At the HSE06 level, Rb3NbO8 (I-42m) shows a volume of 17 Å³ per atom.
According to optPBE-vdW, NbWCo10 (P312) has a formation energy of 0.0 eV per atom.
At the r2SCAN level, Zn6SSeTe4 (Cm) shows a volume of 27 Å³ per atom.
According to PBEsol, InS (indium monosulfide) (Pnnm) (sheared by +4.5% between the [010] and [001] axes) has a hole mass (harmonic mean over directions) of 0.320 m_e, an energy relative to the unstrained cell of 3.226 meV/atom and a shear stress of 0.997 GPa.
According to r2SCAN, fcc Fe (Fm-3m) (-1.5% uniaxial strain along [110], other dimensions held) (remark: doubtful: the cells may be in different spin or electronic states, so their differences needn't come from the stated change) has a shortest distance from Fe to its first shell of neighbours of 2.540 Å.
At the HSE06 level, Ge4SiC (P3m1) shows a calculated band gap of 0.0 eV.
According to MEAM (force field), CrNi3 (Pmmm) has a bulk modulus of 185 GPa.
At the r2SCAN level, SnSi4 (I-4m2) (under biaxial strain of +2% in the (001) plane) shows a volume of 23 Å³ per atom.
According to HSEsol, Co6Mg3Al2Si (Immm) (at 1.5 GPa) has a density of states within about 0.4 eV of the Fermi level of 0.201 states/eV per atom.
According to SOGGA, Fe6CoNi3 (P4mm) (remark: doubtful: it includes the strain energy of another functional's geometry) has a formation energy of 0.0 eV per atom.
At the SevenNet-l3i5 (machine-learned potential) level, CrPd12Sn3 (P4/mmm) shows an elastic constant C44 of 63.09 GPa, a Poisson's ratio (Hill average) of 0.359, a longitudinal speed of sound in a polycrystal of 4.471 km/s, a transverse speed of sound in a polycrystal of 2.097 km/s and an elastic Debye temperature of 277.7 K.
According to r2SCAN, Tl2PbMo2O8 (R-3m) has a formation energy of -1.8 eV per atom.
At the PET-MAD-S 1.6 (machine-learned potential) level, WSn4C5 (P3m1) shows an elastic constant C44 of 54.77 GPa, a Poisson's ratio (Hill average) of 0.302, a longitudinal speed of sound in a polycrystal of 5.601 km/s, a transverse speed of sound in a polycrystal of 2.982 km/s and an elastic Debye temperature of 398.3 K.
According to r2SCAN, Ta3MoCo2Cu2 (P4mm) has a net magnetic moment of 0.3 μB per atom.
According to r2SCAN+rVV10, C4H6 (C2/m) has a mean electron effective mass of 0.66 electron masses.
At the PET-MAD-S 1.6 (machine-learned potential) level, Mg2InAl2 (P2/m) shows a shear modulus (Hill average) of 16.25 GPa, a Young's modulus (Hill average) of 43.88 GPa, a Poisson's ratio (Hill average) of 0.350, a longitudinal speed of sound in a polycrystal of 4.431 km/s, a transverse speed of sound in a polycrystal of 2.126 km/s and an elastic Debye temperature of 261.8 K.